First-principles data

r²SCAN+rVV10 with PBEsol's Born charges and ε∞ gives anatase TiO$_{2}$ co-doped with 1 Gd and 1 Ta on Ti sites per 16 formula units (lowest arrangement found, stress-free, space group P1, the ideal anatase cell's axes a ≤ b, single domain at 0 K and fixed strain) (remark: this method missed its lab check; the cell is polar, so this may be a frozen ferroelectric's response) a smallest principal static dielectric constant ε$_{s}$,min of 27.3, a middle principal value of the diagonalised static permittivity tensor of 51.2 and a largest principal static dielectric constant of 58.5.
r²SCAN molecular dynamics predicts that one impact of a neutral 50 eV Ar atom on β-Si3N4(0001) with 6.0 NH2 and 6.0 NH per nm² (incident along the normal, on a line that passes 1.55 Å from H 0.1 Å above the top and 0.40 Å from H 0.8 Å below the top, slab at 0 K, depths below the host's highest atom, negative above it) (remark: one trajectory, not a mean) has an E$_{kin}$,slab(t = 0.8 fs) of 0.00 eV, an E$_{kin}$,slab(t = 5 fs) of 0.00 eV, an E$_{kin}$,slab(t = 9.2 fs) of 0.01 eV, an E$_{kin}$,slab(t = 13.4 fs) of 0.20 eV, an E$_{kin}$,slab(t = 17.7 fs) of 2.58 eV and an E$_{kin}$,slab(t = 20.3 fs) of 6.26 eV.
r2SCAN meta-GGA predicts that the Ti-O pair (Ti on Rh's site and interstitial O) in Rh in Fm-3m (108-site supercell, 1.87 Å apart, sharing no host neighbours, O beside 3 Rh) has a change in total relaxation volume on association of the two defects of -1.0 Å³, a maximum host-atom displacement of 0.26 Å, a net Bader charge of titanium of 1.61 e, a d$_{min}$(Ti-Rh) of 2.51 Å, an off-center displacement of Ti of 0.26 Å and a net Bader charge of oxygen of -0.96 e.
r²SCAN+rVV10 predicts that the etch step (*Ge)2GeF2 + H(g) → (*Ge)GeHF2 + *Ge• (H• breaking the Ge-Ge back bond; once the site has reacted with 1 F2) on Ge(100)(2×1) with two F atoms per dimer (one on each Ge) (1.28 nm² cell) (remark: its k-points omit Γ, so the gap may be too wide) has a calculated pre-reaction bandgap of the thin slab with surface states of 1.36 eV and a calculated energy gap E$_{g}$ of the thin slab with its surface states after reaction, before product desorption of 0.57 eV.
r2SCAN meta-GGA gives polar orthorhombic HfO$_{2}$ (space group 29) with cation-site Li at 6.25% and compensating O vacancies on 4.69% of the O sublattice (stress-free, one quasi-random Hf30Li2O61 cell, uniform polarization reversal with oxygen crossing the cation planes, through Pbcm) (remark: not checked against measurements) a barrier height for polarization switching of 182.0 meV per formula unit, an energy offset of the reversed-polarization state from the starting state, without dopant migration of 25.3 meV per formula unit and a P$_{sp}$ (half the switching charge along c) of 69.7 μC cm⁻².
r²SCAN+rVV10 predicts that the band of the symmetric B-H stretch of BH2 bonded to two Ge (one mode per cell) at the reacting site after the step B2H6(g) → BH3* + BH3(g) (at two bonded surface atoms (bare Ge and bare Ge)) on otherwise H-terminated Si(110) (1.3 nm² cell) (remark: not checked against measurements; the product may have lower forms) has an IR intensity per cell with the field normal to the surface of 19 km/mol.
RPBE//rev-vdW-DF2 gives CH$_{3}$ on (CH$_{3}$)$_{3}$CN-precovered Mo(110) (2.9 (CH$_{3}$)$_{3}$CN/nm²) (1.75 nm² cell) (remark: the same calculation in rev-vdW-DF2 missed its lab check on clean surfaces) a binding energy to the surface (negative if bound) of -1.69 eV.
HSE06 on r²SCAN geometries gives a Zn atom (bonded to 4 O; to 5 O without the defect; 2.02 Å from the defect) at an O vacancy (charge +2; the missing O was bonded to 4 Zn; nearest metals Zn at 1.9 Å, Zn at 2.0 Å, Zn at 2.3 Å, Zn at 2.4 Å and Ga at 2.9 Å) in a-GaZnO (Ga:Zn = 1:5) (remark: such values missed their lab check; a learned potential made the glass) a nuclear quadrupole coupling constant C_Q of ⁶⁷Zn of -23.0 MHz.
PBEsol on r²SCAN geometries predicts that Re replacing Si (Re$_\text{Si}$) in palladium silicide in P$\bar{6}$2m (the lowest of the inequivalent sites, rich limits set by the pure elements or spontaneous vacancies, ignoring other compounds) (remark: not checked against measurements) has a solution energy of Re under Pd-rich conditions, relative to bulk Re of 2.42 eV and a solution energy of Re under Si-rich conditions, relative to bulk Re of 4.71 eV.
DFT (PBEsol) gives the clean InP(110) surface with an adsorbed Mg_5 cluster (unreacted with the surface) (remark: the same calculation in r2SCAN+rVV10 missed its lab check; a larger cell may hold a lower, longer shape; the flat form isn't level) an E(heaped or upright) − E(flat-lying) of 0.77 eV.
BEEF-vdW on rev-vdW-DF2 geometries gives an ordered monolayer of the phosphonic acid C6H6F9O3P (R-PO(OH)2 → RPO3H* + H*, R = 1H,1H,2H,2H-perfluorohexyl, H* on a surface anion) on adsorbate-free rutile-type TiO$_{2}$(110) (3.49 molecules per nm², 2 per cell) (remark: this kind of calculation missed its lab check; sensitive to the slab's thickness; such changes were mostly too negative; protons moved, so the layer isn't quite the equation's product) a Φ$_{coated}$ − Φ$_{uncoated}$ (step in E$_{vac}$ at zero band bending) of 0.18 eV.
r2SCAN meta-GGA predicts that MgZnO$_{2}$ (Pmc2₁) with 12.5% Mo substitution for Zn (2.6×10²¹ cm⁻³) (ordered alloy, periodic array of neutral dopants, at the undoped r2SCAN lattice, site symmetry m, no spin-orbit coupling) (remark: not checked against measurements; the host is distorted throughout the cell; another form is close in energy, and other methods may prefer it; the valence band edge is ill-defined) has a calculated ⟨E⟩ − E$_{v}$ of the minority-spin impurity band in the bandgap of 1.73 eV, a calculated bottom of the in-gap minority-spin impurity band, measured from the valence band maximum of 1.21 eV, a calculated minority-spin in-gap impurity band maximum above the valence band edge of 1.92 eV, a degree of filling of the minority-spin dopant band in the forbidden gap of 100 %, a projection of the spin-down (minority) in-gap impurity band onto the Mo atom of 3 % and a proportion of the impurity-induced minority-spin gap states on the molybdenum atom's nearest neighbours of 2 %.
r2SCAN meta-GGA predicts that a Ga atom (bonded to 4 O; to 5 O without the defect; 2.44 Å from the defect) at an O vacancy with one H 4.3 Å away (charge +1; as H on metal; the missing O was bonded to 3 Ga and 1 Zn; the metals nearest to the vacant site are Ga at 2.1 Å, Zn at 2.2 Å, Ga at 2.4 Å, Ga at 2.5 Å and Ga at 3.1 Å) in amorphous InGaZnO4 of low density (5.53 g/cm³) (remark: such values missed their lab check; a learned potential made the glass; the structure isn't a minimum in HSE06) has a ⁷¹Ga quadrupole coupling constant (C_Q) of -16.1 MHz and an asymmetry η$_{Q}$ of the quadrupole coupling tensor of 0.77.
harmonic transition-state theory on RPBE//rev-vdW-DF2 predicts that the decomposition of *HCOOH to *HCO and *OH on CH$_{3}$-modified Ru(0001) (CH$_{3}$ coverage 5.9 nm⁻²) (1.02 nm² cell) has a log10 k$_{fwd}$ (s⁻¹) at 200 °C of 6.1, a log10 k$_{fwd}$ (s⁻¹) at 300 °C of 7.2 and a log10 k$_{fwd}$ (s⁻¹) at 400 °C of 8.0.
one-shot HSE06 on r²SCAN+rVV10 orbitals and geometries predicts that a free-standing (001) film of 6 cation layers cut from monoclinic (P21/c) ZrO2 (2×1 cell, bare, doped with 1 Be for Zr and 1 O vacancy per 54 Å² cell, dopants in the middle layers) (remark: not checked against measurements; the doped film is only metastable; the k-mesh can miss a band edge) has a surface ionization potential on the side where the vacuum level lies higher of 8.92 eV, an ionization potential (IP) at the face with the lower vacuum level of 8.65 eV, an EA (higher-vacuum-level surface) of 3.76 eV, an electron affinity (E$_{vac}$ − E$_{C}$), lower-E$_{vac}$ surface of 3.50 eV and a calculated bandgap (counting any surface states) of 5.2 eV.
r2SCAN meta-GGA predicts that an O atom (bonded to 1 In and 2 Ga; 3.01 Å from the defect) at interstitial H (charge +1; as a hydroxyl; nearest metals Ga at 2.4 Å, In at 2.6 Å, Ga at 2.9 Å, In at 2.9 Å and In at 3.1 Å) in amorphous In-Ga oxide (In:Ga = 2:1) (remark: such values missed their lab check; a learned potential made the glass) has a ¹⁷O quadrupolar coupling constant C_Q of 2.51 MHz and an asymmetry η$_{Q}$ of the quadrupole coupling tensor of 0.45.
r²SCAN molecular dynamics predicts that the recoil ejection of HfCl from the surface of rearranged form of bare monoclinic HfO2(001), then modified (O replaced by 2 Cl: 2.8 per nm²) (kick along the outward normal to the group HfCl as a whole with ligands that it shared with its neighbours, which has 4 Hf-O, 1 Hf-Cl and 1 Cl-Hf bonds to the surface and whose Hf lies 3.39 Å below the highest atom, 1.06 nm² cell at 0 K, one trajectory after a recoil of 17.78 eV, the departing fragment being the kicked atoms with any ligands that hung on them, less any that have broken away) (remark: may be off, as the trajectory didn't conserve energy well) has a sphere-projected magnetic moment of the leaving fragment at 141.91 fs of 0.00 Bohr magnetons, a sphere-projected magnetic moment of the leaving fragment at 174.72 fs of 0.00 Bohr magnetons, a sphere-projected magnetic moment of the leaving fragment at 204.72 fs of 0.00 Bohr magnetons, a sphere-projected magnetic moment of the leaving fragment at 237.72 fs of 0.00 Bohr magnetons, a sphere-projected magnetic moment of the leaving fragment at 267.72 fs of 0.00 Bohr magnetons and a sphere-projected magnetic moment of the leaving fragment at 305.36 fs of 0.00 Bohr magnetons.
r2SCAN meta-GGA predicts that Ru at the coincidence interface of Cu(111) with O-terminated α-Al2O3(0001) (one solute atom per 0.72 nm², matched at 13:4 surface cells, rotated by 13.9°, Al2O3 strained by -4.2% and -4.2%) (remark: not checked against measurements; an idealized interface, with no sites tried inside the Al2O3; the host has moments that may be an artifact; may depend strongly on the coverage; the conductor would break within itself first; the fracture surfaces are metastable; the bare oxygen-rich face may have a lower form) has an E$_{seg}$,FS (solute, bulk Cu substitutional site to Cu fracture surface, negative if bound) of 0.04 eV.
r2SCAN meta-GGA predicts that the Si–Ti complex (Si$_\text{Zr}$–Ti$_\text{Zr}$) in baddeleyite (zirconia) (charge 0, atom: Si with 4 O at 1.64 to 1.71 Å and 1 Ti at 2.87 Å, part of the defect) has a Si Bader charge q (ground state) of 3.15 e.
RPBE predicts that an O vacancy near the interface of SiO$_{2}$ on Si$_{0.75}$Ge$_{0.25}$(001) at the in-plane lattice constant of Si (2.0 Å into the amorphous SiO2 from interface 1, total charge 0, reaction: Si-Si + NH3 → Si-NH2 + H-Si) (remark: one path at one site in one model; an end point may not be fully relaxed; may include a change elsewhere in the stack; more than one step, with one saddle converged; not checked against measurements) has a forward reaction barrier of 0.96 eV.
HSE06 hybrid DFT gives Co replacing Hf (Co$_\text{Hf}$) in zircon-type hafnium silicate (in its lowest form at each charge) (remark: the supercell may bias an open shell's anisotropy; not checked against measurements) a ∂E^f/∂ε$_{biax}$, (001) plane, tensile ε > 0, q = -1, E$_{F}$ = VBM of 143 meV/%, a rate of change of the formation energy with uniaxial-stress tensile strain along [100], q = -1, Fermi energy at the valence band edge, lowest value over orientations of 48 meV/% and a maximum strain derivative of the defect formation energy over orientations, uniaxial tension along [100], charge state -1, Fermi level at the VBM of 87 meV/%.
HSE06 on r²SCAN+rVV10 geometries gives AlN in the layered hexagonal phase constrained to stay flat, with P replacing 2.08% of the anions (stress-free, Al48PN47 cell) (remark: not checked against measurements) a valence band offset relative to the wurtzite phase (anion-aligned) of 0.68 eV and a conduction-band offset relative to the wurtzite phase, aligned at the anions of 0.31 eV.
r²SCAN+rVV10 gives the band of the symmetric Al-Mo stretch of Mo bonded to four Al, two Cl and O (mixed with the motion of the slab's own bonds; Mo-Cl stretch of Cl bonded to Mo; one mode per cell) at the reacting site after the step MoO2Cl2 → MoOCl2* + O* on bare Al(111) (1.1 nm² cell) (remark: the product may have lower forms) a mean internuclear distance r of the bonds taking part in the stretch of 2.614 Å and a longitudinal Cartesian force constant between the bonded atoms of 4.8 eV/Å².
DFT (PBEsol) gives F interstitial at the Al$_{3}$Sc(111)/wurtzite AlN(000$\bar{1}$) CSL interface with N-terminated AlN (one solute atom per 1.16 nm², matched at 4:13 surface cells, rotated by 13.9°, AlN strained by 3.2% and 3.2%) (remark: the same calculation in r2SCAN missed its lab check; an idealized interface, with no sites tried inside the AlN; the conductor would break within itself first; the fracture surfaces are metastable; includes a transfer of charge that parted faces wouldn't have) a change in Griffith work of interfacial separation per solute atom (Rice-Wang, negative if embrittling), solute on the AlN fracture surface of 1.64 eV.